First-principles data

With GGA-PBEsol, we obtain for a neutral vacancy on the gallium sublattice (V_Ga) (site 2 of 6) in monoclinic Al₂Ga₆NP₇ in Pm (supercell of 32 atoms) a calculated HOMO-LUMO gap of 0.000 eV.
With SevenNet-l3i5+D3(BJ) (machine-learned potential), we obtain for orthorhombic Al₇As₅Sb₂ in Imm2 a Hill-averaged shear modulus GH of 26.81 GPa, a VRH Young's modulus of 70.66 GPa, a Poisson's ratio (Hill) of 0.318 and a Vickers hardness (empirical model) of 4.048 GPa.
With SOGGA, we obtain for NTi₂Zn MAX phase an electronic density of states near the Fermi level (within about 0.4 eV) of 0.552 states/eV per atom.
With r²SCAN, we obtain for the (110) surface of Ag4Cu in P4/nmm (8.1 Å film) a surface energy of 1.07 J/m^2.